Simulation summary

Compound & Symmetry & System & Method & Calculated band-gap energy [eV] & observed \\
\hline
Pd$_{8}$Au$_{3}$ & - & (100) surface slab, slab thickness ca. 8 Å, Miller indices {510} in the underlying cubic lattice, Ag substitution at the outermost Pd positions & HSEsol & 0.00 & - \\
FeCoSi & #189 & - & r²SCAN+SOC & 0.00 & - \\
Cd$_{3}$STe$_{2}$ & #156 & - & HISS & 1.31 & - \\
MgPtPdGe & #216 & (110) surface, 8.8 Å thick layer & hybrid DFT (HSE06) & 0.00 & - \\
Y$_{3}$Pd$_{2}$Cd$_{4}$ & #12 & - & DFT (LDA) & 0.00 & - \\
Ni3Cu2 & R-3m & (10-11) surface, 6.4 Å film & DFT (r2SCAN) & 0.00 & - \\
HfVS$_{2}$Te$_{2}$ & #10 & two-dimensional structure, layer count 1 & HSEsol & 0.00 & - \\
KCuSiC & #99 & - & PBEsol0 & 1.74 & - \\
BaPt$_{2}$Zn$_{2}$ & #139 & - & hybrid DFT (HSE06) & 0.00 & - \\
Cs$_{2}$AuCuSe$_{2}$ & #12 & (010) surface, 8.1 Å thick layer & hybrid DFT (HSE06) & 1.16 & - \\
Ti$_{4}$AuC$_{2}$As & #187 & (11$\bar{2}$0) surface, 6.2 Å thick layer & DFT (PBEsol) & 0.00 & - \\
16H polytype of cadmium diiodide & #186 & two-dimensional structure, layer count 1 & HSE12s & 3.50 & bulk CdI2 (phase not stated): band gap = 3.1 eV (bulk) \\
SrMgZnF6 & P312 & - & hybrid DFT (HSE06) & 7.76 & - \\
SrAu$_{2}$SiSe$_{4}$ & #23 & (010) surface, 7.7 Å thick layer & HISS & 2.80 & - \\
Ti3In3Al2 & P-62m & (10-10) surface, 12.8 Å film & r²SCAN+rVV10 & 0.00 & - \\
ordered Ga$_{0.6}$Al$_{0.4}$P & #5 & (100) surface, 12.9 Å thick layer & HISS & 2.13 & - \\
ordered HfS$_{1.5}$Se$_{0.5}$ & #6 & two-dimensional structure, 4-layer slab & HSE06+D3 & 1.57 & - \\
FePtPdNi & R3m & (11-20) surface, 5.3 Å film & DFT (r2SCAN) & 0.00 & - \\
Fe$_{7}$Si & #139 & (100) surface, 5.9 Å thick layer & HISS & 0.00 & - \\
BaAuAgGe$_{2}$ & #119 & (100) surface, 6.9 Å thick layer & TASK & 0.00 & - \\
RhRb3Cl2F4 & C2/m & - & MS2 & 2.54 & - \\
CaRu$_{2}$As$_{2}$ & #139 & (100) surface, 4.2 Å thick layer & DFT (PBEsol) & 0.00 & - \\
Zr$_{4}$SnC$_{2}$Se & #187 & - & HSE03 & 0.00 & - \\
Cs2MnBr6 & Fm-3m & (110) surface, 11.2 Å film & HISS & 1.43 & - \\